Calculated properties

reaction Si(CH3)3(N(C(CH3)(NCH(CH3)2))(CH(CH3)2))* → iPr-amd* + Si(CH3)3* on Co(0001), iPr-amd: N,N'-diisopropylacetamidinate by rev-vdW-DF2 -> breaking N-Si bond distance at the TS 2.51 Å, absolute value of the transition-state imaginary frequency, frozen slab 161 1/cm, total net Bader charge of the adsorbed species in the TS geometry -0.55 e, ZPVE correction to the forward barrier height -0.08 eV
polar o-ZrO₂ co-doped on the cation sublattice with In (12.5%) and Nb (12.5%), σ = 0, Zr₂₄In₄Nb₄O₆₄ SQS (one configuration), lowest path found for P reversal of 32 f.u., no constraint on the path by HSE06 on r2SCAN+rVV10 geometries -> calculated E_gap (at the transition state) 4.77 eV
gas-phase ion-pair formation e⁻ + SnMe2(OMe)2 → SnMe2(OMe)⁺ + OCH3⁻ + e⁻ by r2SCAN-D4//ωB97X-D3(BJ) (remark: not checked against measurements) -> thermochemical onset at 0 K 8.38 eV
amorphous InGaZnO₄ generated with a cooling rate of 270 K/ps, In atom (bonded to 6 O; 2.52 Å from the defect) at interstitial H (charge -1; as a hydroxyl; nearest metals Ga at 2.4 Å, In at 2.5 Å, Zn at 2.5 Å, In at 2.8 Å and In at 2.8 Å) by DFT-r2SCAN (remark: not checked against measurements; a learned potential made the glass; metals trap two of the electrons, and in HSE06 such forms are almost never as stable as charge +1; includes a lasting rearrangement of the glass; without the cell's charged background, about 0.2 eV higher per unit of positive charge; with the core hole its sign may differ) -> initial-state In 1s core-level binding energy shift relative to the In average in the defect-free film 0.42 eV, In 1s binding energy shift without final-state effects, relative to the same atom in the absence of the defect 0.08 eV
aqueous Si–N bond cleavage by HF₂⁻ at a Si(NH₂)-NH corner site of the Si₄(NH)₆ cage model of silicon nitride (other corners H-terminated), with 3 extra explicit water molecules and 1 M etchant, via an associative route by ωB97M-V/C-PCM//B3LYP-D4 (remark: this method missed its lab check; in ωB97M-V/SMD it lies below a neighboring minimum, so is no barrier from that side) -> Gibbs free energy of TS2 (Si–N bond cleavage) relative to the separated reactants at 25 °C -5.1 kJ mol⁻¹
Al in Fm-3m, interstitial F by DFT-r2SCAN (remark: not checked against measurements) -> site energy of F relative to its most favourable site, E_f − E_f,min 0.32 eV
single N-for-O substitution in an amorphous oxide with cation composition In:Ga:Zn = 2:3:1, at an O site with original Ga–O bonds of 1.86 and 2.06 Å and In–O bonds of 2.20 and 2.23 Å by HISS (remark: a learned potential made the glass; not checked against measurements, and a related check on crystals missed; a single hole may be bound too weakly; one site in one model) -> effective U parameter (correlation energy) -0.19 eV
transition state of the gas-phase silylation WH2Cp2 + SiH4 → WH2(SiH3)Cp + CpH, 2-step reaction in the singlet state, step 1 by ωB97X-D3(BJ) -> W-C bond length (bond that breaks during the reaction) 2.27 Å, Mayer bond order of the W–C bond broken in the reaction 2.36, H-Si bond length (bond that breaks during the reaction) 1.59 Å, Mayer bond order of the H–Si bond broken in the reaction 0.59, W-Si bond distance (bond that forms during the reaction) 2.84 Å, Mayer bond order (MBO) of the W–Si bond created during the reaction 0.39
gas-phase reaction AsMe3 + H2O → AsMe2(OH) + CH4 by ωB97M-V//PBE0-D3(BJ) (remark: not checked against measurements; the barrier from the reactants' complex may be much higher) -> ΔH‡ (298 K), one step, relative to separated reactants 249.5 kJ mol⁻¹, Gibbs free energy of activation at 298 K and 1 bar (one step, relative to separated reactants) 290 kJ mol⁻¹, Gibbs free energy of activation at 500 K and 1 bar (one step, relative to separated reactants) 319 kJ mol⁻¹, Gibbs free energy of activation at 700 K and 1 bar (one step, relative to separated reactants) 346 kJ mol⁻¹
Mo(110), with half a layer of O in threefold hollows (2×1), after adsorbing 10.7 Cl per nm², 1.12 nm² cell by r2SCAN+rVV10 (remark: a rebuilt layer, which a real surface needn't reach; from a provisional projection) -> mean ICOHP of the intact back bonds to Mo, O before the modification (lifted surface Mo bonded to 4 Cl of the added atoms) -2.37 eV, mean ICOHP of the intact back bonds to Mo, O after the modification (lifted surface Mo bonded to 4 Cl of the added atoms) -1.97 eV
Sn_4 supported on non-terminated Si(100) with a p(2×2) buckled-dimer structure, putative global minimum, unreacted with the surface by rev-vdW-DF2 (remark: the same calculation in r2SCAN+rVV10 missed its lab check; a cluster changed between flat and heaped in this method; the flat form isn't level) -> fragmentation energy, N → 2 + 2 atoms, both fragments adsorbed 0.23 eV
6-atom Pd cluster supported on α-cristobalite SiO₂(101) with a single-silanol density of 4.9 nm⁻², putative global minimum, unreacted with the surface by HSE06+D3(BJ)//r2SCAN+rVV10 (remark: the same calculation in r2SCAN+rVV10 missed its lab check; may include a change of the surface itself) -> energy per atom to break the cluster up completely into isolated adatoms on the surface 0.88 eV, per-atom atomisation energy of the adsorbed cluster into gas-phase atoms, leaving the clean slab 1.85 eV, fragmentation energy, N → 4 + 2 atoms, both fragments adsorbed 1.85 eV